the Bi₂TeO₆ (110) [Cmce]/Mg₄Ta₂O₉ (0001) [P3̄c1] interface was studied in r²SCAN+rVV10 with HSE06 band edges, where its valence offset (film less substrate) equals 0.497 eV and its conduction offset (film less substrate) equals -2.42 eV.
Within r²SCAN+rVV10, Sn (101) [I4₁/amd]/Zr₃AlN (001) [Cmcm] is found to have a work of separation of 2.34 J/m², a shortest distance across of 2.99 Å and a contact potential of 0.653 eV.
Within r²SCAN+rVV10 with HSE06 band edges, the Au (110) [Fm3̄m]/TlBr (110) [Pm3̄m] contact (remark: this method failed a lab check: a barrier's change between two metals on one substrate) is found to have an electron barrier of 0.626 eV and a hole barrier of 1.22 eV.
Within r²SCAN+rVV10, SrTe (100) [Fm3̄m]/Ga₂AsP (100) [P4̄m2] [zincblende (110)] is found to have a work of separation of 0.357 J/m², a shortest distance across of 2.82 Å and an interface dipole of -1.01 eV.
In(101) on TiO2(001) (anatase structure) was studied in r²SCAN+rVV10 (remark: this method failed a lab check: a work of adhesion's change between two substrates), where its work of separation equals 0.670 J/m², its work of adhesion (at most twice the metal's surface energy) equals 0.675 J/m² and its contact angle equals 72.2 degrees.
the AuSn (101̄1) [P6₃/mmc]/ZnP₂ (001) [P4₃2₁2] contact was studied in r²SCAN+rVV10 with HSE06 band edges (remark: this method failed a lab check: a barrier's change between two metals on one substrate), where its electron barrier equals 1.10 eV and its hole barrier equals 1.02 eV.
Within r²SCAN+rVV10, Co (0001) [P6₃/mmc]/BaMg₂P₂ (101̄1) [P3̄m1] (remark: this method failed a lab check: work of separation) is found to have a work of separation of 1.43 J/m².
an Al₃Cd/amorphous ZrO₂ stack was studied in r²SCAN with HSE06 band edges (remark: a learned potential made the glass; doubtful), where its hole barrier equals 4.30 eV.
Within HSE06+SOC, GaAs/In0.5Ga0.5As on In0.1875Ga0.8125As(001) is found to have an electron barrier from the first layer into the second of -0.295 eV, a hole barrier from the first layer into the second of -0.0627 eV, a calculated first layer's gap of 1.10 eV and a calculated second layer's gap of 0.742 eV.
Within r²SCAN+rVV10, Hf (101̄1) [P6₃/mmc]/WC (101̄0) [P6̄m2] is found to have a work of separation of 5.40 J/m², a shortest distance across of 2.07 Å and a contact potential of -1.48 eV.
Ba₂YNbO₆ (Fm3̄m, No. 225) was studied in r²SCAN with HSE06's edges, where its Schottky barrier for electrons against Al(001) by r2SCAN with HSE06's edges equals 0.96 eV and its Schottky barrier for holes against Al(001) by r2SCAN with HSE06's edges equals 3.54 eV.
Within r²SCAN+rVV10, Sc₅Ge₃ (0001) [P6₃/mcm]/Bi₂Se₃ (0001) [R3̄m] is found to have a shortest distance across of 2.59 Å and an interface dipole of -2.69 eV.
Within r²SCAN+rVV10 with HSE06 band edges, the GeTe (110) [Fm3̄m]/Sr₂GeSe₄ (100) [Ama2] interface, fit 2 is found to have a valence offset (film less substrate) of 1.80 eV and a conduction offset (film less substrate) of -0.547 eV.
Within r²SCAN+rVV10, chalcopyrite MgSiAs₂(103) surface is found to have a surface energy of 0.97 J/m².
GaAs (110) [F4̄3m]/BP (110) [F4̄3m] was studied in r²SCAN+rVV10, where its work of separation equals 1.58 J/m², its shortest distance across equals 2.06 Å and its interface dipole equals -0.945 eV.
MnPt (101) [P4/mmm]/La₂Pd₂O₅ (110) [P4₂/m] was studied in r²SCAN+rVV10, where its shortest distance across equals 1.95 Å and its interface dipole equals 4.18 eV.
Al (110) [Fm3̄m]/RuB₂ (100) [Pmmn], fit 3 was studied in r²SCAN+rVV10, where its work of separation equals 2.60 J/m², its shortest distance across equals 2.20 Å and its contact potential equals -0.950 eV.
Within DFT (r2SCAN), Ca deposited on SiGe (001) is found to have an interface energy of -0.961 J/m².
Within r²SCAN+rVV10 with HSE06 band edges, the KSmS₂ (101̄4) [R3̄m]/Si₃Ge (210) [P4̄m2] [diamond structure (310)] interface (remark: 4f levels left out) is found to have a valence offset (film less substrate) of -1.58 eV and a conduction offset (film less substrate) of 0.684 eV.
ZrSe2 on WSe2 was studied in r²SCAN+rVV10, where its binding energy equals 15.5 meV/Å², its spacing equals 3.55 Å and its interface dipole equals 0.0950 eV.
ZnS (110) [F4̄3m]/HfO₂ (010) [Pbca] was studied in r²SCAN+rVV10, where its work of separation equals 1.31 J/m², its shortest distance across equals 1.94 Å and its interface dipole equals 0.317 eV.
the HfS₂ (0001) [P3̄m1]/La₄Ti₃O₁₂ (0001) [R3̄] interface was studied in r²SCAN+rVV10 with HSE06 band edges, where its valence offset (film less substrate) equals -0.396 eV and its conduction offset (film less substrate) equals -3.05 eV.
a Ca₀.₅Pb₀.₅HfO₃/K₀.₅Na₀.₅TaO₃ heterostructure, coherently strained to (001)-oriented Ca₀.₅Pb₀.₅HfO₃ was studied in a dielectric-dependent hybrid+SOC (remark: this method failed a lab check: barrier for electrons), where its electron barrier from the first layer into the second equals -1.59 eV.
Within HSE06 with r²SCAN's spin-orbit shift, AlOCl/WSeTe bilayer is found to have a calculated lower sheet's gap of 1.49 eV and a calculated upper sheet's gap of 7.51 eV.